Compound; Space group; System; Functional; Remark; Result
A-La2O3; -; H_i–H_i complex, charge +2, at a 4-fold site of O, C1 but nearly Cs symmetry, atom: the other of the defect's two H, with 1 O and 3 La as neighbours; DFT (r2SCAN); -; "distance H···O (to the nearest acceptor that the O-H faces) 1.69 Å; distance O···O (to the nearest acceptor that the O-H faces) 2.68 Å; angle O-H···O (to the nearest acceptor that the O-H faces) 175 degrees"
alpha-Al2O3; -; N_O–H_i complex, charge +1, C1 symmetry; DFT (r2SCAN); -; "distance H···O (to the nearest acceptor that the defect's H faces) 1.857 Å; bond length N-H (at the defect) 1.028 Å; net spin moment 1 μB"
bixbyite In2O3; -; H_i–O_i complex, charge -1, C3 symmetry; HSE06 at r2SCAN's lattice; -; "distance H···O (to the nearest acceptor that the defect's H faces) 2.351 Å; bond length O-H (at the defect) 0.962 Å"
alpha-quartz SiO2; P3221; Ga_Si–H_i complex, charge 0, C1 symmetry, atom: the defect's H, with 1 O as neighbours; DFT (r2SCAN); -; "distance H···O (to the nearest acceptor that the O-H faces) 2.16 Å; distance O···O (to the nearest acceptor that the O-H faces) 3.14 Å; angle O-H···O (to the nearest acceptor that the O-H faces) 176 degrees"
hafnium zirconium oxide HfZrO4; Pc; H_i–O_i complex, polar orthorhombic phase, Hf and Zr in alternate (001) planes, charge -1, at a 3-fold site of O, C1 symmetry; HSE06 at r2SCAN's lattice; further local modes may be missing; "distance H···O (to the nearest acceptor that the defect's H faces) 1.623 Å; bond length O-H (at the defect) 0.979 Å"
monoclinic HfO2; P21/c; N on O's site next to interstitial H, charge +2, at a 3-fold site of O, C1 symmetry, atom: the defect's H, with 1 N as neighbours; DFT (r2SCAN); -; "distance H···O (to the nearest acceptor that the N-H faces) 2.12 Å; distance N···O (to the nearest acceptor that the N-H faces) 2.65 Å; angle N-H···O (to the nearest acceptor that the N-H faces) 111 degrees"
beta-Ga2O3; C2/m; N_O–H_i complex, charge 0, at a 3-fold site of O, Cs symmetry; RPBE at r2SCAN's lattice; -; "distance H···O (to the nearest acceptor that the defect's H faces) 1.694 Å; bond length N-H (at the defect) 1.034 Å"
InGaZnO4; P2/m; interstitial H next to interstitial O, Ga and Zn ordered in rows, charge -1, C1 but nearly Cs symmetry; DFT (r2SCAN); the defect has a further local mode, which wasn't calculated; "distance H···O (to the nearest acceptor that the defect's H faces) 1.988 Å; bond length O-H (at the defect) 0.960 Å; net spin moment 0 μB"